Relaxed structures from a DFT study of these cases:
- a regular Si-Si bond with added S near the interface of Si4O5N2 on Si(001)
- a regular Si-Si bond near the interface of Si4O5N2 on Si(001)

They can include metastable forms and reference structures, such as a clean host or a free molecule. Learned potentials proposed many of the starting structures, and made any amorphous part.

A periodic cell (H6N22O54SSi154, charge -2), relaxed in HSE06:
237
Lattice="11.5491 0 0 0 11.5491 0 -0.5436 -0.5228 28.8671" pbc="T T T"
O 3.222 11.165 0.143
O 10.88 7.243 0.152
O 0.462 11.321 0.194
Si 4.871 11.452 0.337
Si 4.978 2.235 0.434
Si 10.359 11.414 0.406
Si 9.143 3.718 0.55
Si 2.171 3.478 0.711
Si 4.672 7.454 0.728
O 5.254 5.925 0.926
S 7.58 0.478 1.044
Si 9.447 7.425 1.021
Si 1.861 11.296 1.047
Si 2.353 7.536 1.093
Si 9.339 1.65 1.671
O 5.641 8.316 1.697
Si 9.559 9.618 1.911
Si 1.836 5.492 2.1
Si 9.33 5.463 2.223
Si 5.556 9.909 2.175
Si 1.838 1.772 2.273
Si 5.49 5.224 2.434
Si 1.83 9.425 2.386
Si 5.575 2.829 2.552
Si 11.258 1.866 3.338
Si 7.62 9.869 3.317
Si 7.638 2.133 3.437
Si 11.378 5.562 3.431
Si 11.328 9.48 3.501
Si 7.463 5.772 3.606
Si 3.677 2.038 3.7
Si 3.584 5.694 3.691
Si 3.733 9.706 3.685
Si 7.527 7.843 4.739
Si 11.356 -0.044 4.756
Si 7.561 0.161 4.774
Si 11.349 7.538 4.812
Si 11.344 3.707 4.863
Si 3.694 7.703 4.926
Si 3.703 0.073 4.982
Si 7.532 3.885 5.006
Si 3.581 3.861 5.127
Si 1.696 0.002 6.187
Si 5.677 -0.006 6.216
Si 9.46 0.01 6.166
Si 1.715 7.652 6.211
Si 5.656 7.677 6.211
Si 9.42 7.655 6.171
Si 5.597 3.826 6.338
Si 9.469 3.84 6.298
Si 1.628 3.811 6.357
Si 1.709 9.61 7.525
Si 9.45 9.61 7.516
Si 1.703 1.85 7.63
Si 5.615 1.863 7.623
Si 9.465 1.873 7.604
Si 1.705 5.771 7.644
Si 5.612 5.775 7.628
Si 9.45 5.777 7.617
Si 5.614 9.603 7.561
Si 3.664 1.832 8.935
Si 3.641 9.59 8.874
Si 7.539 9.586 8.914
Si 11.361 9.615 8.909
Si 7.535 1.838 8.96
Si 11.362 1.848 8.996
Si 3.666 5.748 8.969
Si 7.529 5.733 8.979
Si 11.35 5.78 9.011
Si 3.648 -0.088 10.297
Si 7.52 -0.08 10.336
Si -0.173 3.788 10.307
Si 3.672 3.76 10.269
Si 7.518 3.765 10.283
Si -0.174 7.731 10.315
Si 3.638 7.707 10.285
Si 7.525 7.683 10.296
Si -0.177 -0.075 10.354
Si 1.767 3.732 11.65
Si 9.433 3.716 11.621
Si 5.591 3.752 11.629
Si 5.574 7.741 11.618
Si 9.451 7.701 11.646
Si 1.765 -0.102 11.712
Si 5.557 -0.096 11.668
Si 9.445 -0.087 11.704
Si 1.74 7.66 11.69
Si 9.478 5.689 12.835
Si 5.53 5.763 12.839
Si 5.557 1.821 13.015
Si 1.752 5.662 12.967
Si 1.744 1.824 13.069
Si 9.436 1.831 13.061
Si 1.799 9.539 13.114
Si 5.606 9.589 13.123
Si 9.435 9.565 13.098
Si 7.507 5.826 14.031
Si -0.22 5.493 14.242
Si 3.696 5.723 14.308
Si -0.191 1.756 14.439
Si 7.472 1.771 14.379
Si 3.673 1.86 14.438
Si -0.163 9.473 14.412
Si 3.71 9.503 14.541
Si 7.543 9.671 14.525
Si 7.32 3.906 15.273
Si -0.133 7.409 15.527
Si 7.517 7.585 15.586
Si 3.614 3.851 15.739
Si -0.205 -0.189 15.813
Si 3.722 -0.058 15.813
Si -0.27 3.659 15.817
Si 3.734 7.507 15.878
Si 7.607 0.024 16.051
Si 9.062 3.887 16.726
Si 5.624 4.467 16.801
Si 9.474 7.106 16.759
Si 5.778 6.816 16.945
Si 1.681 6.895 16.911
Si 1.733 0.213 17.014
H 1.718 1.711 17.039
Si 1.698 4.394 17.045
Si 5.565 -0.025 17.295
N 9.294 5.451 17.389
Si 9.655 -0.023 17.477
O 8.299 2.782 17.754
O 1.365 7.832 18.229
O 5.359 10.124 18.192
O 6.045 3.952 18.343
N 5.638 1.359 18.402
N 9.749 7.646 18.4
O 9.425 10.242 18.448
O 10.221 1.118 18.543
O 1.972 3.712 18.523
O 6.288 6.977 18.5
Si 6.905 2.595 18.588
Si 9.704 6.019 18.926
Si 1.839 -0.057 19.342
O 11.138 5.464 19.435
Si 9.357 8.941 19.408
O 3.408 8.667 19.538
Si 4.42 9.94 19.528
N 3.556 -0.104 19.579
Si 1.803 8.365 19.679
Si 4.536 1.322 19.761
N 1.041 1.482 19.931
Si 7.144 7.034 19.878
Si 10.868 1.308 20.035
Si 1.918 3.033 19.998
N 7.786 8.643 20.023
N 1.186 9.983 20.034
O 7.428 2.248 20.071
N 8.489 5.892 20.093
N 3.475 2.513 20.536
O 1.349 7.096 20.675
O 10.363 9.017 20.726
Si 0.439 5.689 20.806
O 5.387 9.689 20.793
O 7.541 -0.357 20.867
O 10.614 -0.027 20.892
O 10.161 2.468 20.917
O 1.324 4.285 20.938
H 6.138 6.788 20.913
Si 6.982 9.691 21.095
Si 7.045 1.15 21.225
Si -0.107 10.168 21.158
N 5.363 1.159 21.304
Si 9.01 5.59 21.7
H 2.897 0.479 22.014
Si 3.861 1.581 22.03
N 10.738 5.797 22.009
O 8.618 4.102 22.189
Si 9.26 2.629 22.282
O 7.989 1.625 22.444
O 8.083 6.638 22.498
O 7.226 9.164 22.612
O 0.513 10.302 22.645
O 5.614 7.239 23.332
Si 7.181 7.693 23.304
O 3.907 1.995 23.595
O 10.179 2.396 23.58
Si 10.926 6.016 23.72
H 1.089 4.438 23.777
O 10.829 7.592 24.071
Si 0.995 10.793 24.144
O 2.502 -0.162 24.272
N 0.791 5.249 24.3
O 3.201 7.883 24.286
H 7.037 4.231 24.39
O 9.579 5.421 24.417
O 0.064 0.475 24.607
Si 4.685 7.323 24.662
Si 3.582 0.925 24.831
Si 10.481 1.571 24.949
N 7.803 7.608 24.887
N 0.884 9.362 25.066
O 4.921 0.12 25.219
N 7.085 4.811 25.213
Si 8.343 5.965 25.324
Si 10.907 8.643 25.309
O 9.79 9.796 25.288
O 4.588 5.857 25.374
O 9.186 0.785 25.494
Si 2.169 8.323 25.482
N 5.351 8.445 25.763
N 7.283 10.387 25.912
O 10.988 2.636 26.042
Si 1.266 5.375 25.961
Si 7.023 8.687 25.997
O 3.044 1.802 26.068
O 1.72 6.911 26.132
Si 5.707 4.995 26.22
Si 8.908 10.874 26.151
O 2.386 4.298 26.409
Si 5.934 -0.227 26.473
O 2.932 9.156 26.604
O 10.854 7.843 26.703
N 5.034 3.543 26.822
O 6.552 1.204 26.932
N 8.834 6.096 26.934
Si 3.353 3.127 27.001
N -0.091 5.153 26.996
Si 4.43 8.912 27.129
Si 11.005 3.534 27.397
Si 10.418 6.451 27.425
O 6.273 5.888 27.462
O 7.38 8.267 27.521
N 5.039 10.415 27.669
O 9.351 10.848 27.692
Si 5.996 2.452 27.838
Si 7.592 6.703 27.965
O 9.615 3.521 28.177
O 4.345 7.673 28.163
O 0.509 2.871 28.399
O 7.174 3.266 28.597
H 1.287 7.203 28.591
N 3.084 2.715 28.667

A periodic cell (H6N22O54Si154), relaxed in r2SCAN:
236
Lattice="11.5491 0 0 0 11.5491 0 -0.5436 -0.5228 28.8671" pbc="T T T"
O 3.099 11.191 0.09
O 10.879 7.269 0.167
O 0.298 11.419 0.309
Si 4.737 11.454 0.278
Si 4.91 2.246 0.391
Si 9.161 3.785 0.542
Si 10.204 11.421 0.498
Si 2.141 3.518 0.7
Si 4.672 7.442 0.684
O 5.254 5.91 0.883
Si 9.429 7.448 0.997
Si 2.348 7.544 1.038
Si 1.77 11.327 1.062
O 5.648 8.319 1.646
Si 9.558 1.825 1.84
Si 9.505 9.595 1.958
Si 1.832 5.517 2.073
Si 9.348 5.508 2.203
Si 5.497 9.897 2.163
Si 1.878 1.8 2.261
Si 1.793 9.419 2.341
Si 5.496 5.194 2.382
Si 5.575 2.78 2.495
Si 11.373 1.891 3.417
Si 7.633 1.979 3.364
Si 11.389 5.586 3.413
Si 7.558 9.798 3.358
Si 11.318 9.489 3.497
Si 7.463 5.73 3.551
Si 3.71 1.994 3.703
Si 3.593 5.66 3.654
Si 3.689 9.678 3.659
Si 7.503 7.772 4.734
Si 11.362 -0.059 4.775
Si 7.557 0.079 4.798
Si 11.339 7.544 4.804
Si 7.579 3.81 4.902
Si 11.375 3.754 4.875
Si 3.688 7.668 4.894
Si 3.706 0.032 4.974
Si 3.603 3.835 5.101
Si 1.708 -0.013 6.197
Si 5.664 -0.036 6.228
Si 9.466 -0.012 6.177
Si 1.716 7.638 6.193
Si 9.412 7.641 6.158
Si 5.636 7.653 6.2
Si 5.636 3.768 6.277
Si 9.475 3.805 6.273
Si 1.665 3.794 6.354
Si 1.713 9.586 7.52
Si 9.446 9.584 7.52
Si 1.71 1.838 7.633
Si 5.621 1.841 7.618
Si 9.467 1.856 7.605
Si 5.638 5.728 7.585
Si 1.713 5.758 7.631
Si 9.436 5.752 7.592
Si 5.619 9.571 7.564
Si 3.671 1.818 8.935
Si 3.685 5.717 8.939
Si 3.644 9.57 8.872
Si 7.539 9.565 8.92
Si 11.365 9.591 8.906
Si 7.536 1.822 8.96
Si 11.366 1.831 8.994
Si 7.53 5.711 8.971
Si 11.347 5.752 8.987
Si -0.175 -0.094 10.35
Si 3.653 -0.105 10.294
Si 7.521 -0.096 10.337
Si 3.676 3.745 10.267
Si 7.517 3.749 10.283
Si -0.175 3.771 10.302
Si -0.175 7.701 10.303
Si 3.653 7.676 10.268
Si 7.528 7.66 10.295
Si 1.767 3.717 11.646
Si 5.591 3.741 11.633
Si 9.434 3.703 11.621
Si 5.578 7.723 11.619
Si 9.455 7.681 11.645
Si 1.767 -0.117 11.707
Si 5.558 -0.109 11.67
Si 9.448 -0.101 11.702
Si 1.747 7.633 11.674
Si 9.476 5.673 12.84
Si 5.53 5.75 12.849
Si 5.556 1.809 13.018
Si 1.752 5.645 12.967
Si 1.744 1.808 13.067
Si 9.437 1.817 13.061
Si 1.803 9.519 13.101
Si 5.608 9.575 13.122
Si 9.438 9.55 13.095
Si 7.509 5.816 14.042
Si -0.221 5.479 14.245
Si 3.69 5.714 14.315
Si -0.19 1.743 14.441
Si 7.472 1.762 14.381
Si 3.671 1.851 14.442
Si -0.159 9.461 14.407
Si 3.709 9.495 14.54
Si 7.546 9.662 14.525
Si 7.317 3.894 15.281
Si -0.134 7.4 15.525
Si 7.515 7.582 15.596
Si 3.61 3.841 15.75
Si -0.201 -0.203 15.816
Si 3.725 -0.068 15.818
Si -0.269 3.644 15.823
Si 3.724 7.505 15.885
Si 7.613 0.015 16.054
Si 9.063 3.876 16.731
Si 5.622 4.461 16.811
Si 9.476 7.105 16.764
Si 5.768 6.814 16.947
Si 1.67 6.895 16.923
Si 1.735 0.195 17.023
H 1.721 1.692 17.055
Si 1.692 4.391 17.057
Si 5.574 -0.035 17.299
N 9.291 5.445 17.386
Si 9.659 -0.03 17.484
O 8.308 2.776 17.768
O 1.337 7.838 18.232
O 5.365 10.111 18.195
N 5.648 1.351 18.411
O 6.05 3.955 18.355
N 9.759 7.638 18.407
O 10.223 1.119 18.545
O 1.963 3.711 18.536
O 6.268 6.973 18.506
O 9.431 10.238 18.46
Si 6.911 2.595 18.602
Si 9.704 6.006 18.925
Si 1.836 -0.063 19.352
O 11.136 5.443 19.439
Si 9.357 8.931 19.415
O 3.4 8.657 19.532
Si 4.417 9.928 19.529
N 3.555 -0.112 19.588
Si 1.794 8.364 19.683
Si 4.537 1.314 19.765
N 1.038 1.477 19.946
Si 7.131 7.026 19.878
Si 10.863 1.31 20.043
Si 1.913 3.029 20.01
N 7.781 8.632 20.022
N 1.177 9.981 20.046
O 7.428 2.262 20.092
N 8.481 5.881 20.091
N 3.477 2.515 20.54
O 1.345 7.091 20.68
O 10.351 9.006 20.746
O 7.543 -0.354 20.845
Si 0.439 5.684 20.808
O 5.383 9.68 20.8
O 10.596 -0.024 20.908
O 10.157 2.479 20.921
H 6.139 6.778 20.923
O 1.32 4.279 20.96
Si 6.982 9.694 21.083
Si 7.044 1.147 21.232
Si -0.122 10.167 21.162
N 5.361 1.15 21.319
Si 9.005 5.584 21.694
H 2.888 0.495 22.032
Si 3.86 1.591 22.032
N 10.732 5.811 22.014
O 8.607 4.106 22.211
Si 9.25 2.63 22.283
O 7.99 1.612 22.459
O 8.096 6.634 22.516
O 7.239 9.181 22.612
O 0.501 10.297 22.656
O 5.622 7.246 23.326
Si 7.192 7.707 23.289
O 3.896 2.02 23.603
O 10.165 2.406 23.592
Si 10.919 6.053 23.715
H 1.131 4.526 23.753
O 10.781 7.63 24.099
Si 0.987 10.802 24.14
O 2.498 -0.159 24.291
N 0.797 5.308 24.302
O 3.192 7.905 24.282
H 7.039 4.269 24.37
O 9.601 5.424 24.445
O 0.047 0.474 24.618
Si 4.678 7.34 24.639
Si 3.559 0.953 24.826
N 7.815 7.629 24.883
Si 10.484 1.59 24.953
N 0.873 9.383 25.087
N 7.093 4.824 25.214
O 4.912 0.18 25.256
Si 8.354 5.982 25.318
Si 10.898 8.672 25.344
O 4.58 5.878 25.375
O 9.793 9.839 25.434
Si 2.165 8.351 25.482
O 9.195 0.835 25.578
N 5.355 8.467 25.74
N 7.263 10.417 25.911
O 11.03 2.662 26.028
Si 1.264 5.415 25.959
Si 7.028 8.709 25.972
O 3.01 1.822 26.073
Si 5.708 5.017 26.203
O 1.733 6.944 26.164
Si 8.866 10.93 26.214
O 2.386 4.338 26.413
Si 5.918 -0.212 26.482
O 2.942 9.196 26.599
O 10.872 7.869 26.742
N 5.034 3.553 26.813
N 8.832 6.122 26.94
Si 3.337 3.155 26.975
N -0.088 5.175 27.009
O 6.575 1.172 27.051
Si 4.438 8.91 27.104
Si 10.996 3.556 27.374
Si 10.419 6.472 27.432
O 6.269 5.889 27.468
O 7.363 8.299 27.516
N 5.038 10.415 27.697
Si 5.972 2.477 27.838
O 9.124 10.953 27.825
Si 7.58 6.73 27.948
O 9.569 3.52 28.115
O 4.341 7.657 28.122
O 0.446 2.873 28.431
H 1.285 7.211 28.537
N 3.05 2.746 28.649
O 7.142 3.222 28.687
